Compound  Space group  Case  Theory  Remark  Shortest Re nearest-neighbour distance [angstrom]
C6H8N3O5Re  P-1  at 6 GPa  r²SCAN+D3(BJ)  doubtful: two programs disagree under rVV10  1.712